crystal, space group, system, theory, remark, result
Ru₂IrCo intermetallic, P6̄m2, -, TM, -, DOS near E_F (about ±0.4 eV) 1.033 states/eV per atom; spin polarisation near the Fermi level -0.78 %; maximum site-projected spin moment 1.097 μB
BaSi2, P6/mmm, -, r2SCAN+SOC, -, DOS near E_F (about ±0.4 eV) 0.526 states/eV per atom
Sr₆Ag₆Zn₁₅Ga intermetallic, P1, -, HSE12s, -, DOS near E_F (about ±0.4 eV) 0.397 states/eV per atom
Ca₂Ag₄Zn₃Al intermetallic, C222, "Zn-site Ga (8-fold site), 1 in 9", DFT (r2SCAN), doubtful, DOS near E_F (about ±0.4 eV) 0.384 states/eV per atom
Sc₄Sb₂AsTe, P2/m, "As-site Ge, 1 in 4", hybrid DFT (HSE06), -, DOS near E_F (about ±0.4 eV) 0.233 states/eV per atom
SnSi3CGe3, R3m, "In substituting for Sn, 1 in 4", DFT (PBEsol), -, DOS near E_F (about ±0.4 eV) 0.116 states/eV per atom
Co₂Al₅ intermetallic, P6₃/mmc, "Co-site Re (12-fold site), 1 in 8", DFT (r2SCAN), -, DOS near E_F (about ±0.4 eV) 0.364 states/eV per atom
Ba₂AuAg₃Sn₄ intermetallic, P4̄m2, -, DFT (PBEsol), doubtful: it relaxed to a cell whose proportions differ from the given one's by over 8%, DOS near E_F (about ±0.4 eV) 0.477 states/eV per atom